First-principles data

SevenNet-l3i5 (machine-learned potential) predicts that CuMn [P4/mmm, no. 123] (fixed MnPd cell) (remark: doubtful: it relaxed to a cell whose proportions differ from the given one's by over 8%) has a highest zone-centre vibration of the computed cell of 172.1 cm⁻¹.
DFT-PBEsol gives PbSe₃SnTl₂ [Cm, no. 8] a lowest optical phonon at the zone centre (negative if imaginary) of 32.75 cm⁻¹.
DFT-PBEsol gives Pd₇Y [Fm3̄m, no. 225] a bulk modulus of 171 GPa.
DFT-PBEsol predicts that AgAlBrCl₃ [P1, no. 1] has a volume of 29 Å³ per atom.
PET-MAD-S 1.6 (machine-learned potential) predicts that Ga5AlP3Sb3 [P3m1] has a lowest optical phonon at the zone centre (negative if imaginary) of 36.14 cm⁻¹, a mean lattice thermal conductivity at 300 K of 15.49 W/(m K), a lattice thermal conductivity across the c axis at 300 K of 18.62 W/(m K), a lattice thermal conductivity along the c axis at 300 K of 9.221 W/(m K) and a mean lattice thermal conductivity at 300 K with a single isotope of each element of 15.79 W/(m K).
DFT-HSE06 gives Cd₅S₂Se₃ [R3m, no. 160] ((0001) biaxial strain, ε = -1%) a calculated smallest direct gap of 1.516 eV, an energy relative to the unstrained cell of 1.609 meV/atom and a mean in-plane stress, positive in tension of -0.941 GPa.
DFT-HSE06 gives SnGeSi [P3m1] (+2% biaxial strain in the (0001) plane) (remark: without LO-TO splitting) a highest zone-center phonon frequency of 457 cm⁻¹.
PET-MAD-S 1.6 (machine-learned potential) predicts that FeSi-type ruthenium monosilicide [P2₁3, no. 198] (uniaxial ε_[110] = +1%, ε⊥ = 0) (remark: without LO-TO splitting) has a highest zone-center phonon frequency of 402 cm⁻¹.